First-principles data

r2SCAN+rVV10 with HSE06 band edges predicts that tetragonal LaCuOSe(100) deposited on cubic CsH(111) has a VBO (film relative to the substrate) of 0.62 eV and a CBO (film relative to the substrate) of 0.02 eV. r2SCAN+rVV10 with HSE06 band edges predicts that F-43m TbNiSb(110) on Imma Zn2SnO4(100) [spinel (110)] (remark: 4f levels left out) has a VBO (film relative to the substrate) of 2.84 eV and a CBO (film relative to the substrate) of 0.47 eV. r2SCAN+rVV10 with dielectric-dependent hybrid r2SCAN band edges gives cubic BeS(111)B deposited on cubic BAs(111)A, coincidence cell 2 (remark: not checked against measurements) a VBO (film relative to the substrate) of -3.28 eV and a CBO (film relative to the substrate) of -0.34 eV. r2SCAN+rVV10 with HSE06 band edges gives perovskite CaSnO₃(100) deposited on rhombohedral RbSmO₂(101̄4) (remark: 4f levels left out) a VBO (film relative to the substrate) of -0.87 eV and a CBO (film relative to the substrate) of -1.54 eV.